Calculated properties

We ran HSE06 on Al2CuSc (space group P4/mmm, #123) and found that its formation energy per atom is -0.38 eV atom⁻¹. We ran MACE-MPA-0 (machine-learned potential) on PbSnGe10 (space group Cm, #8) and found that its formation energy per atom is 0.08 eV atom⁻¹. We ran HSE06 on Sr4SeS2Te (space group Pmmm, #47) and found that its formation energy per atom is -2.16 eV atom⁻¹. We ran r²SCAN on BaAg2Ga2 (space group I4/mmm) and found that its formation energy per atom is -0.32 eV atom⁻¹. We ran optB88-vdW on AgN2Te (space group P-1) and found that its formation energy per atom is 0.01 eV atom⁻¹. We ran HSE06 on AlCu2Zr (space group P6_3/mmc, #194) (remark: doubtful: it includes the strain energy of another functional's geometry) and found that its formation energy per atom is -0.37 eV atom⁻¹. When MgCa2O3 (space group P-3m1, #164) is calculated with PBEsol, the formation energy per atom is -2.89 eV atom⁻¹. We ran rSCAN on YAl2CNO (space group R-3m) (remark: doubtful: it includes the strain energy of another functional's geometry) and found that its formation energy per atom is -1.80 eV atom⁻¹. We ran WC on wurtzite BeO (space group P63mc) and found that its formation energy per atom is -2.80 eV atom⁻¹. In the lab, it shows a formation enthalpy of -610.9 kJ/mol (hexagonal, 293 K). We ran LDA on In6PAs4Sb (space group P3m1, #156) and found that its formation energy per atom is -0.17 eV atom⁻¹. When OsRuSe4 (space group P21/c) is calculated with PET-OMAD-S (machine-learned potential), the formation energy per atom is -0.37 eV atom⁻¹. We ran HSE06 on Sr3GeO4 (space group Amm2, #38) and found that its formation energy per atom is -2.39 eV atom⁻¹.